| Formula | Symmetry | System | Functional | Remark | Result |
|---|---|---|---|---|---|
| trigonal NbW3S5Se3 | P3m1 | neutral Nb-on-W antisite (site 3 of 3), 36-atom cell | GAM | - | density of states within about 0.4 eV of the Fermi energy 0.310 states/eV per atom |
| orthorhombic Fe6Pt5Ni | Immm | - | r²SCAN | - | density of states within about 0.4 eV of the Fermi energy 0.623 states/eV per atom; electron spin polarization in an energy window around EF -54.65 %; largest local magnetic moment (spin contribution) 3.256 μ_B |
| Ag5Al7 | P2/m | neutral Ag vacancy (next to 6 Ag and 6 Al), 24-atom cell | r²SCAN | - | density of states within about 0.4 eV of the Fermi energy 0.341 states/eV per atom |
| LaSc3Al8 | Cm | neutral Sc vacancy (next to 12 Al and 4 Sc), 36-atom cell | r²SCAN | - | density of states within about 0.4 eV of the Fermi energy 0.526 states/eV per atom |
| MgYCu2 | Fm-3m | Pd substituting for Cu, 12.5% Pd | HSE06 | - | density of states within about 0.4 eV of the Fermi energy 0.560 states/eV per atom |
| tetragonal Sc4CS3 | I4/mmm | - | LDA | - | density of states within about 0.4 eV of the Fermi energy 0.358 states/eV per atom |
| Ca4GaP | P4/mmm | neutral P interstitial, 24-atom cell | PBEsol | - | density of states within about 0.4 eV of the Fermi energy 0.442 states/eV per atom |
| triclinic Au2As4OF23 | P1 | - | r²SCAN | - | density of states within about 0.4 eV of the Fermi energy 0.096 states/eV per atom |
| cubic YScPt2 | Fm-3m | Nb-on-Sc substitution, 1 in 8 | r²SCAN | - | density of states within about 0.4 eV of the Fermi energy 0.598 states/eV per atom |
| hexagonal NbNiB | P-62m | Co-on-Ni substitution, 1 in 9 | r²SCAN | - | density of states within about 0.4 eV of the Fermi energy 0.498 states/eV per atom; electron spin polarization in an energy window around EF -3.16 %; cell spin magnetic moment 1.635 μ_B; largest local magnetic moment (spin contribution) 1.348 μ_B |
| orthorhombic W2TiMoSe8 | Pmm2 | - | mBEEF | - | density of states within about 0.4 eV of the Fermi energy 0.313 states/eV per atom |
| hexagonal YZnSn | P63/mmc | Pb-on-Sn substitution, 1 in 12 | HSE06 | - | density of states within about 0.4 eV of the Fermi energy 0.150 states/eV per atom |
| trigonal Ag3CuAl2 | P3m1 | Ga-on-Al substitution (site 2 of 2), 1 in 8 | LDA | - | density of states within about 0.4 eV of the Fermi energy 0.291 states/eV per atom |
| monoclinic Mg4Ag6InHg | P2/m | - | r2SCAN+SOC | - | density of states within about 0.4 eV of the Fermi energy 0.233 states/eV per atom |
| FePd2Ni5 | Pbam | neutral Ni-on-Fe antisite, 32-atom cell | HISS | doubtful: the cells may be in different spin or electronic states, so their differences needn't come from the stated change | density of states within about 0.4 eV of the Fermi energy 0.218 states/eV per atom; electron spin polarization in an energy window around EF -19.96 %; cell spin magnetic moment 31.91 μ_B |
| tetragonal Mg4ScZn5 | P4/mmm | neutral vacant Zn site (site 2 of 3), 40-atom cell | r²SCAN | - | density of states within about 0.4 eV of the Fermi energy 0.395 states/eV per atom |